Simulation summary

InSb5Te9 (Cm), sheet, 2 layers
functional: LDA
remark: doubtful
electron affinity χ: 4.9 eV

InGa2AsSb2(010) (No. 8), 6.5 Å thick layer
functional: LDA
electron affinity χ: 4.6 eV

Cd2Zn3S2Se3 (R3m), (11-20) surface, 4.0 Å film
functional: r²SCAN+D4
electron affinity χ: 3.4 eV

PbCdSn2Te4(010) (No. 12), 11.1 Å thick layer
functional: N12
electron affinity χ: 3.8 eV

MgCd2HgTe4(11-20) (No. 156), 4.6 Å thick layer
functional: r²SCAN
electron affinity χ: 3.2 eV

Cu2AlBS4 (I-4), (100) surface, 10.1 Å film
functional: HSE
electron affinity χ: 4.5 eV

ScInS3, scandium-site yttrium (Y_Sc) in a sheet, 1 in every 4 substituted
functional: HSE12s
remark: doubtful
electron affinity χ: 4.0 eV

CdZn2Se3(11-20) (No. 156), 4.1 Å thick layer
functional: GGA-PBEsol
electron affinity χ: 3.6 eV

HfSnS4 (No. 15), ultrathin sheet, 1 monolayer
functional: r²SCAN+D3(BJ)
electron affinity χ: 5.6 eV

Cs2TiF4Cl2 (C2/m), (010) surface, 6.9 Å film
functional: HISS+SOC
electron affinity χ: 2.9 eV

lithium fluorosulfonate (LiSO3F) (No. 12), ultrathin sheet, 1 monolayer
functional: HSE
electron affinity χ: 1.4 eV

Hf2S3Se (P-3m1), sheet, 1 layer
functional: vdW-DF3-opt2
electron affinity χ: 5.4 eV

calcium zinc oxysulfide (CaZnOS) (No. 186), (11-20) slab, 5.6 Å thick layer
functional: HSE
electron affinity χ: 2.1 eV

CdGa4Sb4S (R3m), (11-20) surface, 8.6 Å film
functional: GGA-PBEsol
electron affinity χ: 4.0 eV

ZrP2O7 (Pnnm), (001) surface, 5.4 Å film
functional: r²SCAN
electron affinity χ: 4.7 eV

cesium tetrabromogallate (CsGaBr4) (No. 62), (100) slab, 6.1 Å thick layer
functional: r²SCAN
electron affinity χ: 2.8 eV

BaH2TeO2F4(100) (No. 31), 8.2 Å thick layer
functional: PBEsol+D3(BJ)
electron affinity χ: 2.1 eV

InSnI3 (C2/m), (110) surface, 4.3 Å film
functional: r²SCAN
electron affinity χ: 3.3 eV

Al2BPAs2(11-20) (No. 156), 7.5 Å thick layer
functional: r²SCAN
electron affinity χ: 4.3 eV

Cs2CeI6(111) (No. 225), 13.6 Å thick layer
functional: r²SCAN
electron affinity χ: 5.1 eV

ScSeS(100) (No. 2), 11.2 Å thick layer
functional: r²SCAN
remark: doubtful: the k-mesh, or the interpolation on it, may be too coarse
electron affinity χ: 4.2 eV

In5N3P2 (R3m), (11-20) surface, 3.7 Å film
functional: r²SCAN+D3(BJ)-ATM
electron affinity χ: 3.9 eV

InAl4As3Sb2(010) (No. 8), 4.2 Å thick layer
functional: GGA-PBEsol
electron affinity χ: 3.8 eV

ordered W0.5Mo0.5O3 (No. 6), ultrathin sheet, number of layers: 2
functional: rev-vdW-DF2
remark: doubtful
electron affinity χ: 7.2 eV

AgP3O8(110) (No. 12), 8.2 Å thick layer
functional: HISS
electron affinity χ: 2.2 eV

ordered AlP0.25As0.75(11-20) (No. 156), 4.0 Å thick layer
functional: GGA-PBEsol
electron affinity χ: 3.8 eV

Sr2MgBi2(100) (No. 36), 4.9 Å thick layer
functional: HSE
electron affinity χ: 3.2 eV

ordered Hg0.25Zn0.75Te(010) (No. 8), 10.9 Å thick layer
functional: HSE
electron affinity χ: 3.6 eV

CsLuTe2 (P63/mmc), (11-20) surface, 11.0 Å film
functional: optB88-vdW
electron affinity χ: 2.6 eV

TlSe-type thallium indium ditelluride(101), 10.8 Å thick layer
functional: HSE
electron affinity χ: 3.9 eV

PbSn4S5(100) (No. 79), 4.6 Å thick layer
functional: LDA
electron affinity χ: 4.3 eV

3R-Lu2CCl2, ultrathin sheet, number of layers: 2
functional: rev-vdW-DF2
electron affinity χ: 5.0 eV